First-principles data

Calculations on Fe$_4$NiCuO$_8$ [C2/m] with hybrid DFT (HSE06) yield a theoretical bandgap of 2.48 eV.